Au2O3 (Fdd2); SevenNet-0 (machine-learned potential); formation energy: -0.07 eV/atom; vs experimental value: formation enthalpy = -13 kJ/mol